1. MgPdAgSn (space group F-43m): r2SCAN meta-GGA density of states at the Fermi level with spin-orbit coupling 0.24 per eV per atom
2. VRhB3 (space group Cmcm): r2SCAN meta-GGA C_abs/V of a small sphere in water (400–700 nm) 12 μm²/μm³, C_abs/V of a small sphere in water (700–1350 nm) 4.6 μm²/μm³